Calculated properties

O-precovered Ru(10-15) (8.9 O per nm²) with adsorbed NH2NH, 1.35 nm² surface supercell
functional: r²SCAN+rVV10//rev-vdW-DF2
remark: the same calculation in rev-vdW-DF2 missed its lab check on clean surfaces; the layer rearranges into a higher form than its reference, and a lower one may exist; the search may have missed a lower arrangement of the layer
formation energy referenced to gas-phase NH3 and H2: 0.61 eV
weakening of adsorption relative to the clean surface (positive if weaker): 0.67 eV

otherwise H-terminated Si(110), reaction SiH3CH3(g) → SiH2CH3* + H* (dissociative adsorption) at two top atoms that face each other across a trough (bare Si and bare Si), surface cell area 1.25 nm²
functional: RPBE//r²SCAN+rVV10
remark: r2SCAN+rVV10 missed its lab check on barriers
forward reaction barrier from the adsorbed state: 0.05 eV
apparent barrier referenced to separated reactants: 0.27 eV
reverse reaction barrier: 2.06 eV
E_a,overall (largest energy increase from any state to a later one): 0.27 eV

amorphous In-Zn mixed oxide with a molar In-to-Zn ratio of 5:1, 13 O atoms (those within 4 Å of the defect) at an O vacancy holding one H (charge -1; as H on metal; the missing O was bonded to 4 In; nearest metals In at 1.7 Å, In at 2.4 Å, In at 2.4 Å, In at 2.8 Å and Zn at 3.4 Å)
functional: r2SCAN meta-GGA
remark: not checked against measurements; a learned potential made the glass; metals trap two of the electrons, and in HSE06 such forms are almost never as stable as charge +1; without the cell's charged background, about 0.2 eV higher per unit of positive charge
mean O 1s ΔBE (initial state, same atoms, defective minus defect-free): -0.03 eV

elementary step SiH(CH3)3* → Si(CH3)3* + H* on I-covered Mo(110) with 5.3 preadsorbed I atoms per nm², 1.12 nm² surface supercell
functional: RPBE//rev-vdW-DF2
remark: any barrier to entering the layer is left out
transition-state energy referenced to the vapor-phase reactant: 1.92 eV

cadmium selenide (CdSe) in F-43m, #216, stretched along [100], otherwise unconstrained
functional: HSE06 on r²SCAN geometries
remark: the same calculation in r2SCAN missed its lab check; in r2SCAN an instability sets in before the peak
ideal tensile strength (ITS) estimate at the critical strain from r2SCAN: 22.7 GPa

4H-SiC in P63mc, Sc on Si's site next to Sc on Si's site, on the quasi-cubic site of Si and the quasi-cubic site of Si, net spin 0 μB at charge 0 and 1 μB at charge -1, in a metastable form at charge -1
functional: r2SCAN meta-GGA
remark: the spin is unsure; may be a broken-symmetry spin state; such energies were too low in their lab check
E_em for electron capture at q = 0 (vertical, if radiative): 2.11 eV
vertical electron photoionization energy of the defect in charge state -1: 2.54 eV
classical (Franck-Condon) emission energy for radiative hole capture at charge -1: 0.07 eV
vertical excitation energy from the VBM to the defect level, initial charge state 0: 0.50 eV

initially bare NiSi(010) surface (Pnma, shortest axis b) at an adsorbed N coverage of 10.6 nm⁻², surface unit cell of 1.13 nm²
functional: r²SCAN+rVV10
remark: a rebuilt layer, which a real surface needn't reach; from a provisional projection; the starting surface has a lower form
mean ICOHP in the starting surface of the nickel–silicon back bonds that remain intact, surface Ni subsequently bonded to 1 added N: -1.93 eV
avg. ICOHP (Ni–Si back bonds, intact), after modification, surface Ni bound to 1 added N: -1.83 eV

beta-Si3N4 in P63/m, #176, Ag replacing Si, charge 0, spin 3/2, about Cs symmetry, nucleus: Si with 4 N at 1.72 to 1.73 Å, 1.73 Å from the atom with the most spin, the higher in axial coupling's size of 2 such
functional: PBEsol on HSE06 geometries
remark: the isotropic part lacks core polarization
A_iso(²⁹Si): 5.64 MHz
²⁹Si anisotropic hyperfine parameter b (with A∥ = a + 2b): -0.41 MHz

aluminum nitride (AlN), C-C pair (C_{N}–C_{N}), charge +1, spin 1/2, about Cs symmetry, nucleus: C with 1 C at 1.61 Å and 4 Al at 1.87 to 2.30 Å, part of the defect and with the most spin, mean of 2 alike
functional: HSE06 hybrid DFT
remark: this charge is never the stable one
¹³C Fermi contact term a: 15.6 MHz
b(¹³C) (where A∥ = a + 2b): 30.9 MHz
Voronoi spin population of the atom: 0.319 electrons
spin-up minus spin-down s occupation in the atom's PAW sphere: 0.007 electrons
integrated p spin density inside the atomic PAW sphere: 0.165 electrons

perovskite NaTaO3, (111) film at -2% biaxial strain, space group P21/c
functional: DFT (PBEsol)
remark: not checked against measurements
strain-induced energy change ΔE from the zero-stress state: 33.8 meV per formula unit
average in-plane stress σ_avg (> 0 for tension): -5.0 GPa

amorphous Ga-Zn oxide (Ga:Zn = 1:5), Zn atom (neighbours O at 1.87, 1.90 and 2.17 Å; H at 1.62 Å; nearest metal Zn at 2.95 Å; 1.62 Å from the defect) at an O vacancy holding one H (charge +1; as H on metal; the missing O was bonded to 1 Ga and 2 Zn; nearest metals Zn at 1.7 Å, Zn at 1.8 Å, Ga at 2.9 Å, Zn at 3.0 Å and Zn at 3.5 Å)
functional: r2SCAN meta-GGA
remark: not checked against measurements; a learned potential made the glass; without the cell's charged background, about 0.2 eV higher per unit of positive charge; with the core hole its sign may differ
Zn 1s XPS binding energy shift (initial-state approximation) referenced to the mean of all Zn sites in the defect-free film: 0.18 eV
change in the atom's initial-state Zn 1s binding energy on introducing the defect: 0.21 eV

a-In–Ga–Zn–O with cation ratio In:Ga:Zn = 2:3:1, O atom (of a hydroxyl; neighbours Ga at 2.05 Å (which has 6 O), Ga at 2.12 Å (5 O), In at 2.25 Å (5 O); H at 0.972 Å; 0.97 Å from the defect) at an O vacancy holding two H (charge +2; as one H on metal and a hydroxyl; the missing O was bonded to 2 In and 2 Ga; nearest metals Ga at 1.9 Å, Ga at 2.4 Å, In at 2.5 Å, In at 3.0 Å and In at 3.4 Å)
functional: r2SCAN meta-GGA
remark: not checked against measurements; a learned potential made the glass; without the cell's charged background, about 0.2 eV higher per unit of positive charge; with the core hole its sign may differ
O 1s XPS binding energy shift (initial-state approximation) referenced to the mean of all O sites in the defect-free film: 0.95 eV
change in the atom's initial-state O 1s binding energy on introducing the defect: 1.58 eV